| Formula | System | Method | Remark | Energy referenced to the polar state [meV per 4-atom cell] |
|---|---|---|---|---|
| SnS-type Janus monolayer PbSnSe2 having Sn–Se atoms on the top face and Pb–Se atoms on the bottom face | polar shift rotated to zigzag, polar-phase lattice parameters | r2SCAN meta-GGA | not checked against measurements | 27.05 |
| Janus monolayer of SnS-type Sn2SSe with the SnS half above and the SnSe half below | with the polar displacement along the diagonal, on its own relaxed lattice | r2SCAN meta-GGA | not checked against measurements | 43.85 |